{"compound": "cyclo[CCCHCH(O)CH]_ad → CHCCCHCHO_ad on the (100) surface of Ir", "method": "optB88-vdW//rev-vdW-DF2", "remark": "not checked against measurements", "reaction energy (each species adsorbed separately) [eV]": -0.36}
{"compound": "the reaction SiH4* + Cl* → SiH3* + HCl* on Si-terminated PtSi(011) (axes b < a < c) precovered with 6.3 Cl per nm²", "system": "1.58 nm² cell", "method": "RPBE//rev-vdW-DF2", "remark": "not checked against measurements; the layer rearranges into a higher form than its reference, and a lower one may exist; the surface itself rearranges", "reaction energy (each species adsorbed separately) [eV]": -0.17}
{"compound": "reaction RhCp(CO)2* + H* → Rh(CO)2* + CpH* on Rh(100)", "method": "r2SCAN+rVV10//rev-vdW-DF2", "remark": "this method puts whole depositions too far uphill; an adsorbate's ring lies on the surface, and has nearly left its metal", "reaction energy (each species adsorbed separately) [eV]": -0.03}
{"compound": "loss of one I atom from adsorbed MoI₂ to the surface, forming MoI* and I*, on Si-terminated Mo₅Si₃(110)", "method": "r2SCAN+rVV10//rev-vdW-DF2", "remark": "this method puts whole depositions too far uphill", "reaction energy (each species adsorbed separately) [eV]": 0.64}
{"compound": "SiO₂(101) surface (α-cristobalite) bearing 4.9 OH/nm² as single silanols", "system": "reaction O-Co(EtCp)* + H2O → O-Co(OH)* + EtCpH (co-reactant's ligand exchange; following O-H* + Co(EtCp)2 → O-Co(EtCp)* + EtCpH; the grafted Co is bonded to one O and one OH of the surface), slab model with a 1.63 nm² lateral cell", "method": "r2SCAN+rVV10", "remark": "not checked against measurements", "reaction energy (from the separated reactants to the separated products) [eV]": 0.76, "reaction energy (from the separated reactants to the adsorbed products, before desorption) [eV]": -0.45, "desorption energy of the gaseous product [eV]": 1.21}
{"compound": "reaction TiO(CH3CH(CH3)O)* → Ti(CH3CH(CH3)O)* + O* on N/Ti-terminated TiN(100)", "method": "optB88-vdW//rev-vdW-DF2", "remark": "this method puts whole depositions too far uphill", "reaction energy (each species adsorbed separately) [eV]": 2.37}
{"compound": "the reaction Si2H6* → 2 SiH3* on Ru(10-15) precovered with 5.9 Si per nm²", "system": "1.35 nm² cell", "method": "r2SCAN+rVV10//rev-vdW-DF2", "remark": "not checked against measurements; an adsorbate has partly split; an adsorbed state may be short-lived; it may split as it lands", "reaction energy (each species adsorbed separately) [eV]": -1.85}
{"compound": "ZrI₄* + H* ⟶ ZrI₃* + HI* on the Al-terminated (110) slab of ZrAl₃ in the D0₂₃ structure", "method": "rev-vdW-DF2", "remark": "this method puts whole depositions too far uphill", "reaction energy (each species adsorbed separately) [eV]": 1.95}
{"compound": "otherwise clean Si(001)(2×1)", "system": "reaction CH3* + H* → CH4(g) (recombinative desorption) at facing atoms of two dimer rows (Si-CH3 and Ge-H), simulation box cross-sectional area: 2.36 nm2", "method": "RPBE//r2SCAN+rVV10", "remark": "not checked against measurements; a bare dimer is flat rather than buckled in some state", "reaction energy (to the separated products) [eV]": 0.40}
{"compound": "Si(110), with one H on each top Si atom", "system": "etch step (*Si)(*SiH)SiH2 → the surface without it + SiH2(g) (SiH2 leaving; once the site has reacted with 1 H2), 1.25 nm² cell", "method": "rev-vdW-DF2//r2SCAN+rVV10", "remark": "r2SCAN+rVV10 missed its lab check on desorption", "reaction energy (to the separated products) [eV]": 3.03}
{"compound": "MoSi₂(110) surface step MoOI₂(a) → MoI₂(a) + O(a) (tetragonal phase, Mo/Si-terminated)", "method": "optB88-vdW//rev-vdW-DF2", "remark": "this method puts whole depositions too far uphill", "reaction energy (each species adsorbed separately) [eV]": 0.48}
{"compound": "PO_ads → O_ads + P_ads on the (111) surface of platinum", "method": "RPBE//rev-vdW-DF2", "remark": "not checked against measurements", "reaction energy (each species adsorbed separately) [eV]": 1.38}
{"compound": "the reaction Si2H6* → SiH3SiH2* + H* on Mo(321) precovered with 7.2 Cl per nm²", "system": "1.11 nm² cell", "method": "r2SCAN+rVV10//rev-vdW-DF2", "remark": "not checked against measurements; the layer rearranges into a higher form than its reference, and a lower one may exist; an adsorbed state may be short-lived; it may split as it lands; an adsorbate has partly split", "reaction energy (each species adsorbed separately) [eV]": -1.63}
{"compound": "reaction CHCHCH* → C₂H₂* + CH* on Al/Cu-terminated η2-CuAl(001) (axes b < c < a)", "method": "rev-vdW-DF2", "remark": "not checked against measurements", "reaction energy (each species adsorbed separately) [eV]": 0.63}
{"compound": "(001)-oriented SnF₄ surface", "system": "ligand transfer F* + BCl3 → Cl* + BFCl2, which hands Cl to a top Sn atom (originally bonded to 6 F; already with 1 Cl in place of as many F), periodic surface cell, 1.65 nm² in area", "method": "ωB97M-V//r2SCAN+rVV10", "remark": "not checked against measurements; the product has a lower form", "reaction energy (from the separated reactants to the separated products) [eV]": 1.04, "desorption energy of the gaseous product [eV]": 0.70}
{"compound": "amorphous HfAl2O5", "system": "reaction Al-O + H2 → Al-H + H-O of one molecule with one Al-O bond, mean over 3 typical bonds", "method": "rev-vdW-DF2 on r2SCAN+rVV10 geometries", "remark": "the same calculation in r2SCAN+rVV10 missed its lab check on reaction energies; a learned potential made the glass; the search is unsure in glasses with a metal; many such bonds gave no path; at some sites the attacked bond doesn't fully break", "reaction energy (from the free gas and the empty glass, negative if favourable) [eV]": 1.86}
{"compound": "TiO₂ with an amorphous structure", "system": "reaction Ti-O + H2S → Ti-SH + H-O of one molecule with one Ti-O bond, min. found across such bonds", "method": "r2SCAN on r2SCAN+rVV10 geometries", "remark": "the same calculation in r2SCAN+rVV10 missed its lab check on reaction energies; a learned potential made the glass; the search is unsure in glasses with a metal; the attacked bond doesn't fully break; includes a lasting rearrangement of the glass", "reaction energy (from the free gas and the empty glass, negative if favourable) [eV]": 0.36}
{"compound": "pristine Ta(110) surface", "system": "reaction Ti(NMe2)3* → Ti(NMe2)2* + NMe2* (further dissociation; following Ti(NMe2)4 → Ti(NMe2)3* + NMe2*; the grafted Ti is bonded to three Ta of the surface), slab model with a 1.23 nm² lateral cell", "method": "rev-vdW-DF2//r2SCAN+rVV10", "remark": "not checked against measurements; a structure isn't fully relaxed; its electronic state is in doubt; the starting surface has a lower form", "reaction energy [eV]": 0.65}
{"compound": "clean a-InGaZnO₄ surface", "system": "etch step *GaCl + *O + HCl(g) → *GaCl-Cl + *O-H (HCl splitting its H-Cl bond; once the site has reacted with 1 HCl), site Ga initially bonded to O (1.82 Å), O (1.85 Å), O (1.87 Å) and Cl (2.14 Å), 1.16 nm² cell", "method": "r2SCAN+rVV10", "remark": "not checked against measurements; one patch of a glass that a learned potential made; other bonds change too", "reaction energy (from the separated reactants to the product, at the best site found) [eV]": -1.08}
{"compound": "the reaction Si2H6* → SiH3SiH2* + H* on Si-terminated tetragonal WSi2(112) precovered with 4.8 CH3 per nm²", "system": "1.24 nm² cell", "method": "optB88-vdW//rev-vdW-DF2", "remark": "not checked against measurements; the layer rearranges into a higher form than its reference, and a lower one may exist", "reaction energy (each species adsorbed separately) [eV]": 0.27}
{"compound": "surface reaction W(CH₃)₆(ads) + H(ads) → W(CH₃)₅(ads) + CH₄(ads) on W(110)", "method": "r2SCAN+rVV10//rev-vdW-DF2", "remark": "this method puts whole depositions too far uphill", "reaction energy (each species adsorbed separately) [eV]": -3.56}
{"compound": "the reaction SiH2I2* → SiHI2* + H* on Si-terminated NiSi2(111) precovered with 6.1 I per nm²", "system": "1.15 nm² cell", "method": "RPBE//rev-vdW-DF2", "remark": "not checked against measurements", "reaction energy (each species adsorbed separately) [eV]": 0.83}
{"compound": "SiFCH₃* fragmentation step giving CH₃* + SiF* on a CoSi₂(110) slab with an Co/Si mixed termination", "method": "optB88-vdW//rev-vdW-DF2", "remark": "not checked against measurements", "reaction energy (each species adsorbed separately) [eV]": 0.00}
{"compound": "loss of one I atom from adsorbed AlHI₂ to the surface, forming AlHI* and I*, on Al-terminated NiAl(100)", "method": "RPBE//rev-vdW-DF2", "remark": "this method puts whole depositions too far uphill", "reaction energy (each species adsorbed separately) [eV]": -0.59}